Computed values

Cd–Te oxidation by H2O2(aq) in CdTe modeled as the Cd(OH)(H2O)2-TeH cluster, 3 further explicit waters, etchant at 1 mol/L, multistep oxidation / LC-ωPBE-D3(BJ)/SMD//B3LYP-D4 (remark: this method missed its lab check; a structure keeps a stray imaginary mode; includes the metal's uptake of water; the metal may hold too few waters) / Gibbs energy of the third intermediate relative to the separated reactants (with the bond whole and a new group other than water on the metal after the oxidant has split, 25 °C) -174.4 kJ/mol / Gibbs energy of the fourth transition state relative to the separated reactants (Te-O forms and 2 H transfers, 25 °C) -167.8 kJ/mol / Gibbs energy of the fourth intermediate relative to the separated reactants (with the bond whole and a new group other than water on the metal after the oxidant has split, 25 °C) -174.6 kJ/mol / G_rel (TS5, H transfer, 25 °C, zero at separated reactants) -178.9 kJ mol⁻¹ / Gibbs energy of the fifth intermediate relative to the separated reactants (with the bond whole and a new group other than water on the metal after the oxidant has split, 25 °C) -188.1 kJ/mol / Gibbs energy of the sixth transition state relative to the separated reactants (2 H transfers, 25 °C) -171.8 kJ/mol
amorphous form of Ga2O3, Ga atom (bonded to 5 O; 3.79 Å from the defect) at interstitial H (charge +1; as a hydroxyl; nearest metals Ga at 2.3 Å, Ga at 2.4 Å, Ga at 2.7 Å, Ga at 2.7 Å and Ga at 3.0 Å) / LAK on r²SCAN geometries (remark: such values missed their lab check; a learned potential made the glass; the sign means little, as η is near 1) / ⁷¹Ga NMR quadrupolar coupling parameter C_Q -20.2 MHz
Co (Fm-3m), pair of substitutional copper (replacing cobalt) and interstitial oxygen atoms, 108-site supercell, 3.05 Å apart, sharing 3 host neighbours, O beside 6 Co / r²SCAN (remark: not checked against measurements; r2SCAN overstates cobalt's moment) / E_b (positive if bound) 0.051 eV
(0001) surface of β-Si3N4 terminated by NH2 (6.0 nm⁻²) and NH (6.0 nm⁻²), etch step (*N)Si(OH)3 + H2O(g) → *NH + Si(OH)4(g) (H2O breaking the last Si-N back bond, with a neighbouring group of the surface as the proton's relay; once the site has reacted with 2 H2O), 1.50 nm² cell / HSE06-D3(BJ)//r²SCAN+rVV10 with a CCSD(T) cluster correction (remark: not checked against measurements) / energy of adsorption before reaction (negative = favourable) -0.54 eV / ΔE_rxn with reactants and products at infinite separation -0.03 eV / reaction energy from separated reactants to adsorbed products -1.16 eV / desorption energy of the gas-phase product 1.13 eV